Calculated properties

When LiReO3 [R3c] is calculated with DFT (r2SCAN), the logarithmic volume derivative of the magnetic moment is 0.71 and the hydrostatic bulk modulus is 155 GPa. We ran DFT (r2SCAN) on InMnTiHf [P4mm, #99] and found that its logarithmic volume derivative of the magnetic moment is 2.14 and its hydrostatic bulk modulus is 92.7 GPa. We ran DFT (r2SCAN) on MoCrRh6 [P4/mmm] and found that its logarithmic volume derivative of the magnetic moment is 1.59 and its hydrostatic bulk modulus is 260 GPa. When NbNi8RhAl2 [P4/mmm] is calculated with DFT (r2SCAN), the logarithmic volume derivative of the magnetic moment is 1.67 and the hydrostatic bulk modulus is 214 GPa. We ran DFT (r2SCAN) on ordered Hf1.5Ti1.5In [Pmmm, #47] and found that its logarithmic volume derivative of the magnetic moment is 2.88 and its hydrostatic bulk modulus is 101 GPa. When Sr2Co2As2N [C2/m] is calculated with DFT (r2SCAN), the logarithmic volume derivative of the magnetic moment is 1.50 and the hydrostatic bulk modulus is 63.0 GPa. We ran DFT (r2SCAN) on ordered FeCoNiGa0.5Al0.5 [P-4m2, #115] and found that its logarithmic volume derivative of the magnetic moment is 0.44 and its hydrostatic bulk modulus is 181 GPa. We ran DFT (r2SCAN) on GaFeMnTa [F-43m, #216] and found that its logarithmic volume derivative of the magnetic moment is 0.99 and its hydrostatic bulk modulus is 154 GPa. We ran DFT (r2SCAN) on Mn4Se3S2 [C2/m, #12] and found that its logarithmic volume derivative of the magnetic moment is 0.24 and its hydrostatic bulk modulus is 56.2 GPa. We ran DFT (r2SCAN) on GaCuNiMn [F-43m, #216] and found that its logarithmic volume derivative of the magnetic moment is 0.48 and its hydrostatic bulk modulus is 146 GPa. We ran r2SCAN+rVV10 on Pt3GaO8 [R-3m] and found that its logarithmic volume derivative of the magnetic moment is 0.04 and its hydrostatic bulk modulus is 52.9 GPa. We ran DFT (r2SCAN) on SnFe3Ge [R-3m, #166] and found that its logarithmic volume derivative of the magnetic moment is 1.06 and its hydrostatic bulk modulus is 99.4 GPa.